DFT results

AgPbAuO$_2$ (No. 15) | r2SCAN+rVV10 | formation energy -0.62 eV atom⁻¹
Nb$_2$W$_5$Co$_6$ (No. 160) | DFT (r2SCAN) | magnetic moment 0.00 Bohr magnetons per atom
GdZnSi (No. 187) | DFT (r2SCAN) | G 68.8 GPa | E 164 GPa
CsMgFeTe$_3$ (No. 63) | hybrid DFT (HSE06) | average volume per atom 35.5 Å3/atom
Ca$_3$Au$_2$In (No. 65) | DFT (r2SCAN) | average volume per atom 25.0 Å3/atom
ordered Fe$_3$Ga$_{0.5}$Al$_{0.5}$ (No. 123) | DFT (PBE) | average volume per atom 12.2 Å3/atom
Sr$_2$CuZnO$_4$ (No. 123) | DFT (r2SCAN) | average volume per atom 13.5 Å3/atom
MnFe2N3 (I-4m2) | DFT (r2SCAN) | magnetic moment 0.00 Bohr magnetons per atom